Computed values

LDA+SOC predicts that CuAu2Ti (110) (P4/mmm) (film 4.2 angstroms in thickness) (remark: doubtful) has a magnetic moment per atom of 0.24 μ_B/atom. optB86b-vdW+SOC predicts that FeNi3 (P6_3/mmc) has a magnetic moment per atom of 1.14 μ_B/atom. In experiments on Fe0.25Ni0.75 (Pm-3m), the saturation moment per atom is 1.22 μB (single crystal, 300 K, atomically ordered, volume magnetization). r²SCAN gives RhFe2Cr (100) (I4/mmm) (film 5.4 angstroms in thickness) (remark: doubtful) a magnetic moment per atom of 2.18 μ_B/atom. PBEsol predicts that MnScGe (10-10) (P-62m) (film 16.9 angstroms in thickness) has a magnetic moment per atom of 0.76 μ_B/atom.